Computed values

[r2SCAN] TaN (WC-type), (11-21) twin boundary, Si on Ta site, area per solute atom of 0.66 nm² (remark: not checked against measurements): minimum segregation energy over all sites, relative to a substitutional site in bulk TaN (negative if bound) = -2.87 eV